{"compound": "single germanium vacancy near the boundary between SiO2 and (110) Si0.75Ge0.25 pseudomorphically strained to silicon", "system": "in the Si0.75Ge0.25, 2.9 Å away from interface 1, site bonded to 1 germanium and 3 silicon atoms", "method": "r²SCAN", "remark": "one site in one model; not converged with the cell's size; the same calculation in HSE06 missed its lab check", "thermodynamic charge-state transition energy (0/-1) from the valence band top of Si0.75Ge0.25 [eV]": 0.29}